Simulation summary

Task: estimate the RPBE//r2SCAN+rVV10 result for the reaction Si-H* + SiH3(NiPr2) → Si-SiH3* + HNiPr2 (ligand exchange on a hydrogen-ended surface) on Si0.5Ge0.5(100)-(2×1) slab whose dimer atoms each carry one H (1.22 nm² surface cell) (remark: not checked against measurements; a higher saddle may lie on the way; one random arrangement of the alloy; the by-product is still bonded).
Answer: reverse barrier from the adsorbed products 0.45 eV

Q: What does rev-vdW-DF2//r2SCAN+rVV10 give for the etch step *Y + *OH + HF(g) + HF(g) → *Y-F + HF(g) + H2O(g) (HF turning OH into H2O, with a second HF as the proton's relay) on hydroxylated bixbyite Y2O3(111), with 3.1 bridging OH per nm² (1.94 nm² surface cell) (remark: not checked against measurements; a barrierless path may exist; a higher saddle may lie on the way; the product is barely a minimum; the saddle covers only a later part of the step; the saddle covers only part of the step; the saddle may be that of another motion)?
A: The reverse barrier from the adsorbed products is 0.02 eV.

Task: estimate the r2SCAN+rVV10 result for the reaction O-GaMe2* + O3 → O-GaMe(OOOMe)* (oxidant's insertion; following O-H* + GaMe3 → O-GaMe2* + CH4; the grafted Ga is bonded to one O and one OH of the surface) on α-cristobalite SiO2(101) with 4.9 single Si-OH groups per nm² (1.63 nm² surface cell) (remark: not checked against measurements; a higher saddle may lie on the way; a lower path may exist; one determinant describes ozone poorly; the saddle covers only a later part of the step; the saddle covers only part of the step; the saddle may be that of another motion).
Answer: reverse activation barrier Ea(rev) 2.27 eV

Task: estimate the r2SCAN+rVV10 result for the etch step (*NH)2(*O)Si(OH) + HCl(g) → (*NH)2SiCl(OH) + *OH (HCl breaking the Si-O back bond) on NH2/OH/NH-terminated a-Si2N2O (1.7, 3.4 and 3.4 groups/nm², respectively) (site: Si, initial bonds: O 1.62 Å, O 1.66 Å, N 1.70 Å, N 1.73 Å, bond broken: 1.66 Å, cell area: 1.18 nm²) (remark: this method missed its lab check on barriers; a higher saddle may lie on the way; its edge-sharing tetrahedra may be unusually reactive; one patch of a glass that a learned potential made; one site of one small amorphous model; the saddle covers only a later part of the step; the saddle covers only part of the step; the surface is metastable, as it has a lower form).
Answer: backward barrier 0.98 eV

Q: What does RPBE//r2SCAN+rVV10 give for the ligand transfer F* + SiF3Cl → Cl* + SiF4, which hands Cl to a top Zn atom (originally bonded to 4 F and 1 O) on fluorinated wurtzite ZnO(10-10), with 11.9 F per nm² (1.34 nm² cell) (remark: r2SCAN+rVV10 missed its lab check on barriers; a higher saddle may lie on the way; other bonds change too; the saddle covers only a later part of the step; the saddle covers only part of the step; the saddle may be that of another motion; the surface is metastable, as it has a lower form)?
A: The reverse barrier from the adsorbed products is 1.28 eV.

Q: What does HISS give for an N vacancy near the interface of HfO2 on GaN(0001) (1.5 Å into the GaN from interface 1, the Ga face, (0001), of GaN against HfO2, total charge +2, reaction: H in the N vacancy → the vacancy + H on a nearby anion) (remark: one path at one site in one model; an end point may not be fully relaxed; the products have a lower arrangement; not checked against measurements)?
A: The backward barrier is 1.02 eV.

Task: estimate the HSE06-D3(BJ)//r2SCAN+rVV10 result for the reaction SiH2(NEt2)2 → SiH2(NEt2)* + NEt2* (dissociative adsorption) on bare β-Si3N4(0001) (1.50 nm² supercell) (remark: r2SCAN+rVV10 missed its lab check on barriers; other bonds change too).
Answer: reverse activation barrier Ea,r 4.68 eV

Task: estimate the ωB97M-V//r2SCAN+rVV10 result for the etch step *ZnCl + HCl(g) → *ZnCl-Cl + H (on 1 S) (HCl splitting its H-Cl bond; once the site has reacted with 1 HCl) on bare zinc-blende ZnS(110) (1.22 nm² cell) (remark: not checked against measurements; a barrierless path may exist; a higher saddle may lie on the way; the saddle covers only a later part of the step; the saddle covers only part of the step).
Answer: barrier height for the reverse reaction 0.17 eV

Q: What does HSE06 hybrid DFT give for near-interfacial oxygen vacancy in the SiO2/Ge(001) system (0.5 Å into the amorphous SiO2 from interface 1, total charge 0, reaction: Si-Ge + H2 → Si-H + H-Ge) (remark: one path at one site in one model; an end point may not be fully relaxed; may include a change elsewhere in the stack; more than one step, with one saddle converged; not checked against measurements)?
A: The backward barrier is 1.71 eV.

Task: estimate the RPBE//r2SCAN+rVV10 result for the ligand transfer Cl* + Zn(CH3)2 → CH3* + ZnCl(CH3), which hands CH3 to a top Hf atom (originally bonded to 4 O and 3 Cl) on chlorinated monoclinic HfO2(-111), with 9.2 Cl per nm² (1.31 nm² cell) (remark: r2SCAN+rVV10 missed its lab check on barriers; a far lower form of the product probably exists; includes the strain of a crowded layer).
Answer: reverse barrier from the adsorbed products 0.15 eV

Task: estimate the r2SCAN+rVV10 result for a Si dangling bond (backed by two Si and one Ge, a centre of the Pb family) near the interface of SiO2/Si0.5Ge0.5(001) interface with the Si0.5Ge0.5 strained to Si (0.9 Å into the Si0.5Ge0.5 from interface 1, total charge 0, reaction: Si• + HCl → Si-Cl + H) (remark: one path at one site in one model; a route with other bond changes is lower; the released atom ends up bonded, not free; the products have a lower arrangement; not checked against measurements).
Answer: backward barrier 1.00 eV

Q: What does RPBE//r2SCAN+rVV10 give for the reaction SnH3* + H* → SnH2* + H2(g) (elimination from an adsorbed fragment; the group's H leaves with the other site's H) at the two atoms of one dimer (Si-SnH3 and Si-H) on (001)-oriented Si with an otherwise H-saturated 2×1 surface reconstruction (2.36 nm² supercell) (remark: not checked against measurements; a state may be no true minimum; the path's product lies well above the lowest)?
A: The reverse barrier from the adsorbed products is 0.06 eV.